Task: estimate the r²SCAN result for the (110) surface of ZnBeSe2 (space group Pmc21).
Answer: E_surf 0.38 J m⁻²

Task: estimate the r²SCAN result for the (102) surface of LiSrAlN2 (space group P21/c).
Answer: ionisation energy 2.70 eV

Task: estimate the r²SCAN result for N20Sc4Ti15W (space group No. 83).
Answer: net magnetization 0.00 μB/atom

Task: estimate the r²SCAN result for PtScTe (space group No. 164).
Answer: volume per atom 27.1 Å3/atom

Task: estimate the r²SCAN+rVV10 result for Cl2Ga2La5O4Si2 (space group No. 115).
Answer: theoretical density 5.53 g/cm^3, ΔE vs. competing phases 80 meV/atom, E_coh 5.87 eV atom⁻¹ and electronic DOS g(E_F) 0.22 per eV per atom

Q: What does r²SCAN give for CsGaSb4 (space group No. 62)?
A: The elastic shear modulus is 16 GPa and the modulus of elasticity in tension is 39 GPa.

Q: What does r²SCAN give for B2Ir5MnY2 (space group No. 127) (remark: with spin-orbit coupling)?
A: The ΔE vs. competing phases is 42 meV/atom.

Task: estimate the r²SCAN result for the (1 1 2) face of HfOs4Si2Zr (space group No. 123).
Answer: E_surf 2.31 J m⁻²

Q: What does r²SCAN give for Al2B2Fe3 (space group No. 65)?
A: The K_0 is 173 GPa.

Q: What does r²SCAN give for Al2N3Sc4 (space group No. 164)?
A: The E_form is -1.50 eV atom⁻¹.

Task: estimate the r²SCAN+rVV10 result for a neutral Mo vacancy defect (VMo) in 3R-molybdenum sulfide selenide (Mo-rich conditions).
Answer: E_f 6.60 eV

Task: estimate the HSE result for In3S8SiTl3 (space group No. 9).
Answer: calculated min. direct gap 2.78 eV